{"compound": "amorphous HfO2 with 6.7 OH per nm²", "system": "surface Hf atom (bonded to 6 O, and to N of the adsorbate; 3.0 Å below the adsorbate-free surface's top heavy atom) beside intact adsorbed aniline, coverage 0.84 per nm²", "method": "PBEsol ΔSCF on r²SCAN+rVV10 geometries", "remark": "its lab check passed, but had no case like this; one small patch, and a learned potential made the glass; its calibration, in a metal, may not carry over; less sure for a transition metal in a compound", "core-level Hf 4f7/2 binding energy (from the vacuum level of the adsorbate-free surface, calibrated to one measured line) [eV]": 20.47}
{"compound": "OH-terminated amorphous SiO₂ (4.1 OH nm⁻²)", "system": "Hf atom (in Cl3Hf; bonded to 3 Cl, and to 2 O of the surface) of the adsorbed product of the step O-H* + HfCl4 → O-HfCl3* + HCl, coverage 0.69 per nm²", "method": "PBEsol ΔSCF on r²SCAN+rVV10 geometries", "remark": "its lab check passed, but had no case like this; one small patch, and a learned potential made the glass; the surface is metastable, as it has a lower form; its calibration, in a metal, may not carry over; the product may have lower forms; less sure for a transition metal in a compound", "core-level Hf 4f7/2 binding energy (from the vacuum level of the adsorbate-free surface, calibrated to one measured line) [eV]": 22.79}